Calculations on c-C(CH3)N(CH3)SiN(CH3)/Ni(111) with RPBE//rev-vdW-DF2 (remark: the same calculation in rev-vdW-DF2 missed its lab check) yield a formation energy (against CH4(g), NH3(g), SiH4(g) and H2(g)) of 5.33 eV.
With HSE06+D3(BJ), we obtain for interstitial H near the interface of amorphous Al2O3 on monolayer MoS2 (1.0 Å into the amorphous Al2O3 from interface 1, bonded to 1 O at charge +1, bonded to 1 S at charge -1, Fermi level at the VBM of monolayer MoS2, against H2 molecules) (remark: one site in one model; not converged with the cell's size; not checked against measurements) a formation energy (charge +1) of -2.31 eV.
With rev-vdW-DF2, we obtain for CH3C(CH2)NCCH3 adsorbed on Co/Si-terminated CoSi2(110) (remark: this method missed its lab check; the surface itself rearranges) a formation energy (against CH4(g), NH3(g) and H2(g)) of 4.11 eV.
Calculations on O interstitial near the amorphous ZrO2/amorphous Al2O3 interface (0.2 Å into the amorphous Al2O3 from interface 2, bonded to 1 Al + 1 O + 2 Zr at charge 0, bonded to 1 Al + 2 Zr at charge -2, Fermi level at the VBM of amorphous ZrO2, against O2 molecules) with HSE06 hybrid DFT (remark: one site in one model; not checked against measurements) yield a formation energy (charge 0) of 0.74 eV and a formation energy (charge -1) of 3.16 eV.
Calculations on Rh(cod)Cp adsorbed on Rh(100) (cod: 1,5-cyclooctadiene) with r²SCAN+rVV10//rev-vdW-DF2 (remark: the same calculation in rev-vdW-DF2 missed its lab check) yield a formation energy (against Rh(cod)Cp(g)) of -2.40 eV and a formation energy (against Rh(s), CH4(g) and H2(g)) of 13.21 eV.
Calculations on arsenic vacancy (V_As) in the vicinity of the Al2O3/In0.5Ga0.5As(110) interface (7.1 Å into the In0.5Ga0.5As from interface 1, the upper (110) face of In0.5Ga0.5As against Al2O3, at a site bonded to 2 Ga + 2 In, Fermi level at the VBM of In0.5Ga0.5As, against grey As) with HSE06 hybrid DFT (remark: one site in one model; not checked against measurements) yield a formation energy (charge +1) of 2.15 eV, a formation energy (charge 0) of 2.89 eV and a formation energy (charge -1) of 3.34 eV.
With HISS, we obtain for an O vacancy close to the o-Hf0.5Zr0.5O2(100)/a-Al2O3 heterointerface (1.0 Å into the amorphous Al2O3 from interface 2, at a site bonded to 2 Al + 1 Zr, Fermi level at the VBM of orthorhombic Hf0.5Zr0.5O2, against O2 molecules) (remark: one site in one model; a lower structure may be missing; not checked against measurements) a formation energy (charge +2) of -1.70 eV.
Calculations on a Si-site vacancy close to the SiO2/4H-SiC interface, model 4 with SiO2 on both polar faces (1.3 Å into the 4H-SiC from interface 2, the C face, (000-1), of 4H-SiC against SiO2, at a site bonded to 4 C, Fermi level at the VBM of 4H-SiC, against Si) with HISS (remark: one site in one model; the defect moves or rebonds away from this site; includes a wider rearrangement of the stack; its rebonding leaves an atom further out short of a bond; not checked against measurements) yield a formation energy (charge 0) of 4.45 eV.
With rev-vdW-DF2, we obtain for MoCl* on Si-terminated Mo3Si(110) precovered with 5.9 Si*/nm² (1.35 nm² cell) (remark: this method missed its lab check on clean surfaces) a formation energy (against Mo(s), HCl(g) and H2(g)) of -0.48 eV and a change in adsorption energy from the clean surface (positive if weaker) of 0.31 eV.
Calculations on F_O in amorphous Ga-Zn oxide (Ga:Zn = 5:1) (mean over sites, Fermi level at the conduction band minimum, against ½F2 and ½O2) with r2SCAN meta-GGA (remark: a learned potential made the glass; not checked against measurements) yield a formation energy (charge +1) of -0.17 eV and a formation energy (charge -1) of 0.48 eV.
With HISS, we obtain for a Ge monovacancy near the interface between GeO2 and Ge(001) (7.9 Å into the Ge from interface 1, at a site bonded to 4 Ge, Fermi level at the VBM of Ge, against Ge) (remark: one site in one model; a nearby site is lower; a lower state of another sort isn't counted; not checked against measurements) a formation energy (charge -4) of 6.52 eV.
Calculations on the oxygen interstitial (O_i) in the vicinity of the Al2O3–4H-SiC(0001) interface (5.0 Å into the 4H-SiC from interface 2, the C face, (000-1), of 4H-SiC against Al2O3, bonded to 1 C + 2 Si at charge +2, bonded to 3 Si at charge -2, Fermi level at the VBM of 4H-SiC, against O2 molecules) with HSE06 hybrid DFT (remark: one site in one model; not checked against measurements) yield a formation energy (charge +2) of 0.77 eV, a formation energy (charge +1) of 0.56 eV, a formation energy (charge 0) of 0.68 eV and a formation energy (charge -2) of 6.19 eV.
With rev-vdW-DF2, we obtain for atomic H adsorbed on Si-terminated TaSi2(10-12) precovered with 3.9 N(CH3)2 per nm² (1.53 nm² cell) (remark: this method missed its lab check on clean surfaces; the surface itself rearranges) a formation energy (against H2(g)) of -0.40 eV and a change in adsorption energy from the clean surface (positive if weaker) of -0.04 eV.
Calculations on BH2 adsorbed on Mo(321) with an I precoverage of 6.3 nm⁻² (1.11 nm² cell) with RPBE//rev-vdW-DF2 (remark: the same calculation in rev-vdW-DF2 missed its lab check on clean surfaces) yield a formation energy (against BH3(g) and H2(g)) of -1.53 eV and a change in adsorption energy from the clean surface (positive if weaker) of 0.77 eV.
With r2SCAN meta-GGA, we obtain for C interstitial near the amorphous Al2O3/amorphous InGaZn4O7 interface (0.1 Å into the amorphous Al2O3 from interface 2, bonded to 2 O + 1 Zn at charge +3, bonded to 1 Ga + 1 O + 1 Zn at charge 0, Fermi level at the VBM of amorphous InGaZn4O7, against graphite) (remark: one site in one model; includes a wider rearrangement of the stack; the defect moves or rebonds away from this site; not checked against measurements) a formation energy (charge +2) of -1.43 eV.
Calculations on an O vacancy near the interface of a Hf0.5Zr0.5O2 and SiO2 bilayer on Si(001), Hf0.5Zr0.5O2 outermost (1.1 Å into the amorphous Hf0.5Zr0.5O2 from interface 2, the first interface of SiO2 with Hf0.5Zr0.5O2, at a site bonded to 1 Hf + 2 Zr, Fermi level at the VBM of Si, against O2 molecules) with HISS (remark: one site in one model; not converged with the cell's size; a lower structure may be missing; not checked against measurements) yield a formation energy (charge +2) of 4.78 eV.
Calculations on atomically adsorbed hydrogen on I-covered NiSi2(111) (Si-terminated, initial I coverage 6.9 per nm²) (1.15 nm² cell) with RPBE//rev-vdW-DF2 (remark: the same calculation in rev-vdW-DF2 missed its lab check on clean surfaces) yield a formation energy (against H2(g)) of -0.13 eV and a change in adsorption energy from the clean surface (positive if weaker) of 0.09 eV.
Calculations on an O vacancy near the interface of HfO2/SiO2 on Si(001) (0.4 Å into the amorphous SiO2 from interface 3, the second interface of SiO2 with HfO2, at a site bonded to 2 Hf + 1 Si, Fermi level at the VBM of Si, against O2 molecules) with HISS (remark: one site in one model; not checked against measurements) yield a formation energy (charge +1) of 7.15 eV and a formation energy (charge 0) of 5.89 eV.
Calculations on an O vacancy near the interface of amorphous Al2O3 on bixbyite In2O3(001) (5.1 Å into the amorphous Al2O3 from interface 2, at a site bonded to 3 Al, Fermi level at the VBM of bixbyite In2O3, against O2 molecules) with HSE06 hybrid DFT (remark: one site in one model; a nearby site is lower; a lower state of another sort isn't counted; the defect moves or rebonds away from this site; a lower structure may be missing; not checked against measurements) yield a formation energy (charge +2) of -1.46 eV.
With r2SCAN meta-GGA, we obtain for O interstitial near the amorphous HfO2/amorphous In2O3 interface (1.4 Å into the amorphous In2O3 from interface 1, bonded to 2 In + 1 O at charge +2, bonded to 4 In at charge -2, Fermi level at the VBM of amorphous In2O3, against O2 molecules) (remark: one site in one model; not converged with the cell's size; not checked against measurements) a formation energy (charge -1) of 1.89 eV and a formation energy (charge -2) of 2.41 eV.
With HISS, we obtain for In on Hf's site near the interface of amorphous HfO2 on amorphous InGa3Zn2O8 (1.4 Å into the amorphous HfO2 from interface 2, at a site bonded to 6 O, Fermi level at the VBM of amorphous InGa3Zn2O8, against tetragonal In and hcp Hf) (remark: one site in one model; not converged with the cell's size; a hybrid's energy for a metal is a doubtful reference; not checked against measurements) a formation energy (charge +1) of 6.16 eV.
Calculations on atomic Si adsorbed on Ni-terminated δ-Ni2Si(100) (axes b < a < c) precovered with 13.4 Si per nm² (1.05 nm² cell) with r²SCAN+rVV10//rev-vdW-DF2 (remark: the same calculation in rev-vdW-DF2 missed its lab check on clean surfaces) yield a formation energy (against SiH4(g) and H2(g)) of -0.15 eV.
With HISS, we obtain for interstitially incorporated H close to where the SiO2 film meets the Si(001) substrate in model 2 (1.4 Å into the Si from interface 1, bonded to 2 Si at charge +1, bonded to 1 Si at charge -1, Fermi level at the VBM of Si, against H2 molecules) (remark: one site in one model; not checked against measurements) a formation energy (charge +1) of -0.07 eV.
Calculations on interstitial molecular O2 in amorphous In-Ga-Zn-O with In:Ga:Zn of 1:1:2 (mean over sites beside voids, Fermi level at the conduction band minimum, against O2 gas) with HSE06 (relaxed in HSE06) (remark: a learned potential made the glass; not checked against measurements, and a related check on crystals missed; without dispersion) yield a formation energy (charge -1) of 0.30 eV and a formation energy (charge -2) of -0.27 eV.